Calculated properties

In4Se3S (space group P3m1) | LDA | formation energy: -0.53 eV per atom